DFT results

- Pb2TiSnO6 (R3): Meep, on r²SCAN with the gap of HSE06 efficiency of a flat lens's zone at 633 nm 58 %
- Ti2HgCaO6 (R3): Meep, on r²SCAN with the gap of HSE06 efficiency of a flat lens's zone at 633 nm 54 %